Computed values

1. (2×1)-reconstructed Si(100) surface with one Cl per dimer atom, of which 0.8 per nm² are then replaced with F, recoil ejection of SiF from the surface, kick along the outward normal to the group SiF as a whole, which has 3 Si-Si bonds to the surface and whose Si lies 1.95 Å below the highest atom, 1.18 nm² cell at 0 K, one trajectory after a recoil of 8.288 eV: r2SCAN molecular dynamics normal kinetic energy of SiF at 9.09 fs 7.29 eV, normal kinetic energy of SiF at 19.07 fs 5.12 eV, normal kinetic energy of SiF at 31.17 fs 3.12 eV, normal kinetic energy of SiF at 46.39 fs 2.39 eV, normal kinetic energy of SiF at 64.98 fs 1.89 eV, normal kinetic energy of SiF at 82.83 fs 1.45 eV
2. α-cristobalite SiO2(101) with 4.9 single silanols per nm² after addition of 0.6 HF per nm², recoil ejection of SiF from the surface, kick along the outward normal to the group SiF as a whole, which has 3 Si-O bonds to the surface and whose Si lies 3.13 Å below the highest atom, 1.63 nm² cell at 0 K, one trajectory after a recoil of 27.94 eV: r2SCAN molecular dynamics normal kinetic energy of SiF at 5.08 fs 24.88 eV, normal kinetic energy of SiF at 10.34 fs 18.93 eV, normal kinetic energy of SiF at 16.95 fs 13.13 eV, normal kinetic energy of SiF at 24.15 fs 9.84 eV, normal kinetic energy of SiF at 32.2 fs 7.75 eV, normal kinetic energy of SiF at 41.64 fs 6.10 eV